{"compound": "Fm-3m cesium fluoride (100) on a F-43m aluminum phosphide (110) substrate", "method": "r²SCAN+rVV10 with HSE06 band edges", "valence band offset of the film with respect to the substrate [eV]": -2.24, "conduction band offset of the film with respect to the substrate [eV]": 2.84}
{"compound": "P4_2/nmc zirconia(001)/Im-3m molybdenum(100) interface", "method": "r²SCAN+rVV10", "remark": "an idealized interface; this method failed its lab check", "inverse areal capacitance of the interface with ions held fixed [m²/F]": -1.6, "clamped-ion equivalent oxide thickness change ΔEOT [Å]": -0.6}
{"compound": "S_Si substitutional impurity at the NiSi2(111)∥Si(111) interface, type-A orientation", "system": "incorporated dose: 1.95x10^14 at/cm2", "method": "DFT-r2SCAN", "remark": "a lone dopant may differ; an idealized interface; this method failed its lab check", "dopant energy on the Si sublattice deep inside NiSi2, relative to the primary interface site [eV]": 1.12}
{"compound": "Fm-3m YSe(100) on R3m BaTiO3(11-20)", "method": "r²SCAN+rVV10 with HSE06 band edges", "remark": "this method failed a lab check: a barrier's change between two metals on one substrate", "Ec − EF at the interface [eV]": 0.18, "EF − Ev at the interface [eV]": 3.49}
{"compound": "amorphous Ge0.9Ga0.1O1.95 on 4H-SiC", "method": "dielectric-dependent PBE0", "remark": "a learned potential made the glass", "computed Eg of the dielectric [eV]": 6.627}
{"compound": "4H-SiC–a-Sr0.6Nd0.4O1.2 interface", "method": "r²SCAN with hybrid band edges", "remark": "a learned potential made the glass; 4f levels left out", "valence band offset (barrier for holes) [eV]": 1.955}
{"compound": "magnesium oxide (110) (rock salt type)/molybdenum(110) interface", "method": "r²SCAN+rVV10", "remark": "this method failed a lab check: a work of adhesion's change between two substrates", "work of separation (WoS) [J/m^2]": 2.07, "work of adhesion (capped at twice the metal surface energy) [J/m^2]": 2.07, "Young's contact angle [°]": 113}
{"compound": "R-3m PtCoO2(0001) on Cmce FeSi2(201)", "method": "r²SCAN+rVV10", "remark": "this method failed a lab check: work of separation", "work of interfacial separation [J/m^2]": 5.50}
{"compound": "V3Cr/a-ZrO2", "method": "DFT-r2SCAN", "remark": "a learned potential made the glass", "work function Φ of the detached electrode [eV]": 3.920, "work of separation W_sep without relaxation [J/m^2]": 3.426}
{"compound": "I4mm PZT 50/50 (110) [perovskite (100)]/Pnma strontium zirconate (010) interface", "method": "r²SCAN+rVV10", "work of interfacial separation [J/m^2]": 2.90, "shortest interatomic distance across the interface [Å]": 1.92, "interface dipole Δ [eV]": 1.59}
{"compound": "S replacing Si at the interface between Si(111) and SiO2, abrupt interface structure", "system": "incorporated dose: 0.49x10^14 at/cm2", "method": "DFT-r2SCAN", "remark": "another sort of site lies lower; an idealized interface; this method failed its lab check", "solute segregation energy ΔE_seg referenced to a bulk-like site in Si [eV]": -0.33, "dopant-induced potential step at the SiO2/Si interface (positive when SiO2 bands rise relative to Si) [eV]": -0.42}
{"compound": "I4/mcm ditantalum boride (001)/Pm-3m strontium zirconate (100)", "method": "r²SCAN+rVV10 with HSE06 band edges", "remark": "this method failed a lab check: a barrier's change between two metals on one substrate", "Ec − EF at the interface [eV]": 1.38, "EF − Ev at the interface [eV]": 3.46}
{"compound": "P-4m2 HgCdTe2(001) [zincblende (100)] on an I-42d silver indium telluride (001) substrate", "method": "DFT-HSE06", "remark": "not checked against measurements", "valence band offset of the film with respect to the substrate [eV]": -0.19, "conduction band offset of the film with respect to the substrate [eV]": -0.53}
{"compound": "R-3m barium hexafluorosilicate (11-20) on a P6_3/mmc molybdenum diselenide (0001) substrate", "method": "r²SCAN+rVV10 with HSE06 band edges", "valence band offset of the film with respect to the substrate [eV]": -4.95, "conduction band offset of the film with respect to the substrate [eV]": 3.97}
{"compound": "Pmc2_1 AlGaN2(100)/P-6m2 tungsten carbide (11-20) interface", "method": "r²SCAN+rVV10", "remark": "this method missed its lab check", "static dielectric constant ε⊥ of the film perpendicular to its plane": 8.75}
{"compound": "zinc oxide (11−20) (wurtzite type)/rhenium(0001) interface", "method": "r²SCAN+rVV10", "remark": "the interface didn't stay intact", "separation between the metal and substrate slabs [Å]": 1.18}